Computed values

ordered Al0.75In0.25Se (space group P1) by GGA-PBEsol (remark: doubtful: it includes the strain energy of another functional's geometry) -> excess enthalpy over a mechanical mixture of C2/m InSe and C2/m AlSe 1.186 meV per atom